First-principles data

compound & symmetry & case & theory & remark & result \\
\hline
Al3GaGe4O14 & P1 & - & PBEsol0 & - & computed band gap 5.99 eV \\
YWN2 & Pnma & - & DFT (r2SCAN) & - & volume 12.0 Å³ per atom \\
Mg3BN3 & P4/mmm & Pt-on-B substitution, 1 in 8 & SCAN0 & doubtful: the moment doesn't fit the electron count, so bands are partly filled on this k-mesh & net spin moment of the cell 1.5 μB; largest spin moment on one atom 0.724 μB \\
Zn6S4SeTe & Cm & neutral Zn vacancy (site 2 of 6), 36-atom cell, from the pure elements & DFT (LDA) & doubtful: it includes the strain energy of another functional's geometry & formation energy 2.64 eV \\